Simulation summary

Crystal  System  Functional  Remark  Electron energy at the ionization cross section maximum [eV]
gaseous nBuSH  name: 1-butanethiol  binary-encounter-Bethe (BEB) theory on G0W0 levels//ωB97X-D3(BJ)  not checked against measurements  69
gaseous PBr  name: phosphorus monobromide  binary-encounter-Bethe (BEB) theory on G0W0 levels//ωB97X-D3(BJ)  not checked against measurements  58